{"formula": "zinc blende GaP", "sg": "No. 216", "case": "Ru(Ga) center, charge -1, spin 1, about C3v symmetry, nucleus: Ga with 4 P at 2.34 to 2.37 Å, 3.85 Å from the atom with the most spin, mean of 6 alike", "xc": "DFT-HSE06", "remark": "the ground state is unsure; the isotropic part lacks core polarization", "principal ⁶⁹Ga hyperfine value (smallest in size) [MHz]": 62.8, "principal ⁶⁹Ga hyperfine value (middle in size) [MHz]": 63.7, "principal ⁶⁹Ga hyperfine value (largest in size) [MHz]": 71.1}
{"formula": "α-GaN", "case": "Ca(Ga)-Fe(Ga) associate, charge -1, spin 5/2, about Cs symmetry, nucleus: Ga with 4 N at 1.94 to 1.95 Å, 3.15 Å from the atom with the most spin, mean of 2 alike", "xc": "DFT-HSE06", "remark": "the isotropic part lacks core polarization", "principal ⁶⁹Ga hyperfine value (smallest in size) [MHz]": 5.03, "principal ⁶⁹Ga hyperfine value (middle in size) [MHz]": 5.84, "principal ⁶⁹Ga hyperfine value (largest in size) [MHz]": 8.02}